Calculated properties

r2SCAN+rVV10 run on Mg4Zn2As2Te3 (P63/mmc) finished: ρ_calc = 5.08 g/cm³, energy of cohesion = 2.94 eV per atom
DFT (r2SCAN) run on YAlAs2 (P3m1) finished: cell volume per atom = 24.5 Å3/atom
hybrid DFT (HSE06) run on ordered KTa0.5Nb0.5O3 (#38) finished: calculated VBM–CBM gap = 3.60 eV; vs lab value: KTa0.5Nb0.5O3 (alloy): band gap = 3.6 eV
DFT (r2SCAN) run on ω-Hf finished: shear modulus μ = 69 GPa, Young's modulus (Y) = 171 GPa; vs lab value: Hf (P63/mmc): Young's modulus = 139 GPa (294 K); Hf (hcp, P63/mmc): shear modulus = 55.8 GPa
DFT (r2SCAN) run on Ta9Au2 (R-3m) finished: cell volume per atom = 17.8 Å3/atom
r2SCAN+rVV10, against HSE06's band edges run on Be3ZnTe4 (#31), H_i finished: donor level below the CBM = 1.92 eV, acceptor energy level EA measured from the top of the valence band = 0.67 eV, deepest defect energy level (above the VBM or below the CBM, whichever is closer) = 0.67 eV, formation energy of H_i⁺ at the VBM = 1.56 eV
DFT (r2SCAN) run on HfSr2O4 (#61), (100) face finished: specific surface energy = 1.09 J/m^2
hybrid DFT (HSE06) run on PrTlTe2 (#166) (remark: 4f levels left out) finished: calculated direct band gap = 1.83 eV, calculated Eg (with SOC) = 0.87 eV
hybrid DFT (HSE06) run on BaC2 (#152) finished: calculated direct band gap = 3.64 eV
DFT (r2SCAN) run on Y2Ir6Ga9 (P6/mmm) finished: cell volume per atom = 17.9 Å3/atom
DFT (r2SCAN) run on Co5FeSi2 (#123) finished: ρ_calc = 7.87 g/cm³, decomposition energy ΔEd (compound minus competing phases) = -6 meV atom⁻¹, energy of cohesion = 5.02 eV per atom, D(EF) = 0.38 per eV per atom
DFT (r2SCAN) run on Ru3Sr3O13 (#2) finished: formation energy per atom = -1.70 eV per atom
r2SCAN+rVV10 run on GdLi2SiN3 (#12) finished: max. atomic moment = 6.85 Bohr magnetons, magnetisation μ0M = 0.00 T, min(E_non-FM) − EFM = -1 meV per magnetic atom
DFT (r2SCAN) run on MnIr2Si (#139) finished: relative volume expansion due to spin polarization = 5.05 %, magnetic deformation parameter (ΣM) = 2.96 %
r2SCAN+rVV10 run on W3TeS5 (#189), elements: metals finished: energy cost of the most favourable interchange of two atoms of different species = 9.13 eV
DFT (r2SCAN) run on AlGaAgNaO4 (#7), (101) face finished: specific surface energy = 1.15 J/m^2
r2SCAN+rVV10 run on KIn3Cl4 (R3m), (31-42) surface finished: specific surface energy = 0.25 J/m^2
r2SCAN+rVV10 run on Ga2ZnSe2S2 (#111) finished: ρ_calc = 4.61 g/cm³, decomposition energy ΔEd (compound minus competing phases) = 18 meV atom⁻¹, energy of cohesion = 3.57 eV per atom
DFT (r2SCAN) run on Zn2AsI (#122) finished: ρ_calc = 5.05 g/cm³, decomposition energy ΔEd (compound minus competing phases) = -3 meV atom⁻¹, energy of cohesion = 2.17 eV per atom
r2SCAN+rVV10 run on WTl2O6 (#13) finished: shear modulus μ = 37 GPa, Young's modulus (Y) = 98 GPa
DFT (r2SCAN) run on CaAlBO4 (P21) finished: formation energy per atom = -3.10 eV per atom
DFT (r2SCAN) run on Nb2ZrC2 (#70), v_C^0, C-rich conditions finished: energy of formation = 2.15 eV
r2SCAN+U run on Ni3CoO4 (R-3m) finished: bulk modulus K = 208 GPa
DFT (r2SCAN) run on MgNb35N18 (Cm), (201) surface finished: specific surface energy = 2.67 J/m^2
DFT (r2SCAN) run on Nb3GaSi5 (Cmcm), (133) surface finished: vacuum work function = 4.50 eV
DFT (r2SCAN) run on Hf7PdGe16O48 (#3) finished: net spin moment = 0.00 μB per atom
r2SCAN+U run on FeAcO3 (#167) finished: formation energy per atom = -2.85 eV per atom
DFT (r2SCAN) run on full-Heusler AlNbFe2 (#225), (210) face, NSP calculation (remark: may be polar) finished: specific surface energy = 3.37 J/m^2
DFT (r2SCAN) run on LiNaSiB3 (#164) finished: net spin moment = 0.00 μB per atom
DFT (r2SCAN) run on WTaHf3Si3N (#182), (11-21) face finished: specific surface energy = 2.43 J/m^2
B3LYP run on IrPt7O15F (#144) finished: calculated VBM–CBM gap = 0.85 eV
r2SCAN+rVV10 run on Ag15CuPt8 (#8), (001) face finished: specific surface energy = 1.41 J/m^2